First-principles data

When an O atom (bonded to 1 In, 2 Ga and 1 Zn; 2.17 Å from the defect) at an O vacancy holding two H (charge +2; as one H on metal and a hydroxyl; the missing O was bonded to 2 Ga and 2 Zn; nearest metals Zn at 1.5 Å, Ga at 1.9 Å, Zn at 2.2 Å, Ga at 2.3 Å and Ga at 3.3 Å) in amorphous In-Ga-Zn oxide (In:Ga:Zn = 1:3:2) is calculated with LAK on r²SCAN geometries (remark: such values missed their lab check; a learned potential made the glass), the ¹⁷O quadrupole coupling constant (C_Q) is 4.53 MHz. When boron monoarsenide [No. 216] (under uniaxial tension along [211], all other stress components relaxed) is calculated with DFT (r2SCAN) (remark: this method missed its lab check), the ideal tensile strength σ_ideal at the first Cauchy stress maximum is 29.8 GPa and the ratio of theoretical strength to Young's modulus (σth/E) is 0.094. We ran HSE06 ΔSCF on r²SCAN+rVV10 geometries on a C atom (in a molecule with no bond to the surface; bonded to N and 3 C; one of 2 alike) of intact adsorbed SiH2(NHtBu)2 on (0001)-oriented β-Si3N4 with surface concentrations of 6.0 × 10¹⁴ NH2/cm² and 6.0 × 10¹⁴ NH/cm² (surface concentration Γ = 0.67 nm⁻²) (remark: not checked against measurements) and found that its core-level C 1s binding-energy shift (relative to C bonded to N and 3 C in gaseous SiH2(NHtBu)2) is -1.08 eV. We ran DD-PBE0 on r²SCAN geometries on an extra Ir atom in low-density amorphous SiO2 (charge state +2, EF at midgap, averaged over the lowest-energy site of each cell) (remark: not checked against measurements; the glass is a bond-switching model) and found that its E_sol (ref. free Ir atom) is 0.04 eV. We ran HSE06 (partly with r²SCAN force constants) + T-matrix on Nb on C's site in 3C-SiC [F-43m] (charge +3, Nb relaxed off the site, like an interstitial beside a vacancy) (remark: not checked against measurements; the defect's scattering is probably a little low; a charged defect's resonance can depend on the cell's size) and found that its lowest phonon scattering resonance frequency (sharp or broad) from phase-shift analysis is 4.7 THz. We ran r²SCAN+rVV10 on a neutral Y atom on In's site in adsorbate-free InN(10-10) (1.61 nm² slab cell) and found that its mean bond distance from Y in the top atomic layer to neighbouring host atoms is 2.18 Å, its average Y–host bond length for Y in the second atomic layer is 2.23 Å, its mean distance from Y in the third atomic layer to its bonded host neighbours is 2.25 Å, its mean host–Y bond length, layer 4 is 2.23 Å and its mean distance from yttrium in the sixth atomic layer to its bonded host neighbours is 2.23 Å. We ran HSE06-D3(BJ)//r²SCAN+rVV10 on the ligand transfer F* + SiCl(CH3)3 → Cl* + SiF(CH3)3, which hands Cl to a top Mg atom (originally bonded to 5 F) on MgF2(110) (lateral cell area of 1.58 nm²) (remark: not checked against measurements; the ligand ends on another atom) and found that its ΔE from the most strongly bound state found to the isolated products is 1.42 eV. We ran PBEsol ΔSCF on r²SCAN+rVV10 geometries on a Si atom (in C6H15O3Si; bonded to 3 O, and to O of the surface) of reacted Si(OEt)4 (split into C6H15O3Si (on Hf and O) and C2H5O (on Hf)) on clean (001)-oriented monoclinic HfO2 surface (surface concentration Γ = 0.95 nm⁻²) (remark: not checked against measurements; the surface is metastable, as it has a lower form; other products may be lower) and found that its core-level Si 2p3/2 binding-energy shift (relative to Si bonded to 4 O in gaseous Si(OEt)4) is 1.27 eV. When a Si vacancy containing 2 extra H near the interface of an amorphous SiO2 film on amorphous InGaZnO4 (1.8 angstroms inside the SiO2 (amorphous) from interface 1) is calculated with hybrid DFT (HSE06) (remark: one site in one model; this method missed its lab check), the isotropic hyperfine coupling constant A_iso of the 17O nucleus with the most spin density, charge state +2 is -41.0 MHz. We ran DFT (r2SCAN) on the hafnium–silicon complex (Hf_{Al}–Si_{Al}) in α-aluminum(III) oxide (minimum-energy configuration at every charge state) (remark: the pair may not be bound; its two charges lie on unlike sites or axes; not checked against measurements) and found that its trap level Et − Ev (+2/0) is 4.66 eV, its pressure coefficient of ε(+2/0) − EV is 24 meV/GPa and its pressure coefficient of EC − ε(+2/0) is 25 meV/GPa. We ran r²SCAN+rVV10 on a parallel bilayer of GeI2 in AbC CaB stacking (atomic planes listed from the bottom, A/B/C for anions and a/b/c for cations) (remark: not checked against measurements) and found that its energy difference ΔE from the AbC AbC configuration is 72.22 meV per unit cell and its distance from the top atomic plane of the lower layer to the bottom atomic plane of the upper layer is 4.127 Å. We ran harmonic transition-state theory on RPBE//rev-vdW-DF2 on the reaction SiHC(CH3)(NCH3)2* → Me-amd* + SiH* on Ni(111) (Me-amd: N,N'-dimethylacetamidinate) and found that its decadic logarithm of the forward rate coefficient in s⁻¹ at 200 °C is 12.6, its decadic logarithm of the forward rate coefficient in s⁻¹ at 300 °C is 12.7, its decadic logarithm of the forward rate coefficient in s⁻¹ at 400 °C is 12.7 and its log10 kb (s⁻¹ per site, unit coverages) at 300 °C is -3.9. When silicon diffusing along a symmetric Σ3 (111)[1-10] tilt grain boundary in BCC tungsten is calculated with DFT (r2SCAN) (remark: this method missed its lab check), the energy of substitutional Si above the most favourable Si configuration there is 0.29 eV and the E(Si interstitial or interstitialcy) − E(most stable Si state there) is 0.00 eV. We ran r²SCAN+rVV10//rev-vdW-DF2 on the reaction SiH3N(CH3)2* → N(CH3)2* + SiH3* on Ru/Si-terminated CsCl-type RuSi(110) precovered with 6.2 CO per nm² (simulation cell of 0.97 nm² in the surface plane) (remark: the same calculation in rev-vdW-DF2 missed its lab check on clean surfaces' barriers; the surface itself rearranges; no saddle was found on the path) and found that its E_max(proposed path) − E(gas-phase reactant) is -1.10 eV and its gas-referenced peak energy of the proposed pathway relative to that on the bare surface is 0.07 eV. When gaseous SiMe2F (name: fluorodimethylsilicon) is calculated with G0W0@ωB97X-D3(BJ)//ωB97X-D3(BJ) (remark: not checked against measurements), the negative of the energy of occupied level 1 relative to vacuum, counted from the highest, degenerate levels grouped is 8.2 eV, the negative of the energy of occupied level 2 relative to vacuum, counted from the highest, degenerate levels grouped is 11.3 eV, the negative of the energy of occupied level 3 relative to vacuum, counted from the highest, degenerate levels grouped is 11.6 eV, the negative of the energy of occupied level 4 relative to vacuum, counted from the highest, degenerate levels grouped is 13.8 eV, the negative of the energy of occupied level 5 relative to vacuum, counted from the highest, degenerate levels grouped is 14.1 eV and the negative of the energy of occupied level 6 relative to vacuum, counted from the highest, degenerate levels grouped is 14.2 eV. When the silicon–strontium complex (Si_{Hf}–Sr_{Hf}) in hafnium zirconate [No. 7] (polar orthorhombic phase, Hf and Zr in alternate (001) planes, charge -1, spin 1/2, about C1 symmetry, nucleus: Si with 4 O at 1.66 to 1.68 Å, part of the defect, 3.02 Å from the atom with the most spin) is calculated with DD-PBE0 on HSE06 geometries (remark: this charge is never the stable one; the isotropic part lacks core polarization), the Si-29 contact hyperfine constant is 14.2 MHz and the ²⁹Si dipolar hyperfine coupling T (A∥ = a_iso + 2T) is -0.59 MHz. When vacant O site near the boundary between non-crystalline La2O3 and non-crystalline HfO2 (distance to interface 1 = 4.9 Å, in a-La2O3, La coordination number 4) is calculated with hybrid DFT (HSE06) (remark: one site in one model; not converged with the cell's size; this method missed its lab check), the effective U for charge state 0 is 0.66 eV. When c-ZnS:Al (F-43m) with Al_Zn on 6.25% of Zn sites, 1.6×10²¹ cm⁻³ (periodic neutral impurities, r2SCAN lattice of the undoped host, spin-orbit coupling neglected) is calculated with DFT (r2SCAN) (remark: the same calculation in HSE06 missed its lab check), the computed Eg(doped) − Eg(undoped), taken between host-like band edges is 0.037 eV. We ran r²SCAN on HSE06 geometries on a cobalt atom occupying a boron lattice site (Co_{B}) in cubic boron nitride (charge -1, spin 3/2, about Td symmetry, nucleus: N with 4 B at 1.54 to 1.57 Å, 3.98 Å from the atom with the most spin, mean of 12 alike) and found that its ¹⁴N nuclear quadrupole coupling constant is -0.47 MHz and its spin-up minus spin-down electron count in the atom's Voronoi cell is 0.008 electrons. When the second intermediate in the aqueous cleavage of the Si-N bond of Si(OSiH3)(NH2)2-NHSiH3 (a cluster model of silicon oxynitride) by H2F3⁻ (3 further explicit waters, etchant at 1 mol/L, associative path; at this point: adduct) is calculated with ωB97M-V/SMD//B3LYP-D4, the Wiberg bond index of the Si–N bond to the leaving group is 0.82, the central Si atomic charge (IAO) is 1.83 e, the IAO partial charge of the leaving nitrogen atom is -1.17 e and the Wiberg bond index of the newly formed Si–F bond is 0.48. When an F atom (in F4W; bonded to W; accepting an H bond from O; one of 2 alike) of the adsorbed product of the step O-H* + O-WF5* → (O)2WF4* + HF (earlier: WF6 binds at O-H and loses F as HF) on α-cristobalite SiO2(101) with 4.9 single silanols per nm² (coverage 0.61 per nm²) is calculated with HSE06 ΔSCF on r²SCAN+rVV10 geometries (remark: its lab check passed, but had no case like this; the product may have lower forms; less sure, as electrons probably drifted into a level that the hole pulls down), the F 1s BE (vs. E_vac of the adsorbate-free surface, one-point calibration to experiment) is 691.94 eV. We ran ωB97M-V//r²SCAN+rVV10 on the reaction O-Zr(C5H5)(NMe2)2* + OH → O-Zr(C5H5)(NMe2)(OH)* + NMe2 (ligand's substitution by a radical; following O-H* + ZrCp(NMe2)3 → O-Zr(C5H5)(NMe2)2* + HNMe2; the grafted Zr is bonded to two O of the surface) on hydroxylated monoclinic-phase ZrO2 (-111), bridging OH site density 4.5 per nm² (1.33 nm² slab cell) (remark: not checked against measurements) and found that its energy of reaction between isolated reactants and isolated products is -2.07 eV. We ran HSE06 on r²SCAN geometries on an O atom (bonded to 1 In, 1 Ga and 1 Zn; 2.81 Å from the defect) at an O vacancy (charge 0; the missing O was bonded to 2 In and 2 Zn; nearest metals Zn at 1.5 Å, In at 1.9 Å, In at 2.3 Å, Zn at 2.3 Å and Zn at 3.5 Å) in amorphous multicomponent oxide with In, Ga and Zn cations in a mole ratio of 3:1:1 (remark: such values missed their lab check; a learned potential made the glass; it may ionize in a larger cell; the sign means little, as η is near 1) and found that its ¹⁷O quadrupole coupling constant (C_Q) is -3.09 MHz. We ran HSE06 on r²SCAN geometries on an O atom (bonded to 2 Ga and 2 Zn; 3.88 Å from the defect) at an O vacancy with one H 2.4 Å away (charge -1; as H on metal; the missing O was bonded to 1 Ga and 2 Zn; the metals nearest to the vacant site are Ga at 1.4 Å, Zn at 1.6 Å, Zn at 1.7 Å, Ga at 3.3 Å and Ga at 3.4 Å) in amorphous Ga-Zn oxide (Ga:Zn = 1:1) (remark: such values missed their lab check; a learned potential made the glass; metals trap two of the electrons; the sign means little, as η is near 1) and found that its ¹⁷O quadrupole coupling constant (C_Q) is -2.67 MHz.